Computed values

We ran PBEsol on Fe2PdPt3Ni2 (Pmmm) and found that its density is 14.56 g/cm³, its avg. NN distance rNN is 2.625 angstrom, its unit-cell edge length a is 3.804 angstrom, its b lattice parameter is 3.809 angstrom, its length of lattice vector c is 7.245 angstrom and its ⟨d⟩ from the Pd site to its 12 NNs is 2.648 angstrom.

When bcc Fe is calculated with PBEsol (remark: doubtful), the density is 8.583 g/cm³. When it is measured, the density is 7.9 g/cm³ (α bcc).

We ran PBE on Na4AgInH8 (Cmmm) and found that its density is 2.516 g/cm³, its avg. NN distance rNN is 2.040 angstrom, its unit-cell edge length a is 6.446 angstrom, its b lattice parameter is 6.454 angstrom, its length of lattice vector c is 10.24 angstrom and its ⟨d⟩ from the Na site to its 8 NNs is 2.639 angstrom.

When Ti3PdSi4 (Pmmm) (at 16 GPa) is calculated with PBE, the density is 5.682 g/cm³, the avg. NN distance rNN is 2.580 angstrom and the ⟨d⟩ from the Pd site to its 12 NNs is 2.652 angstrom.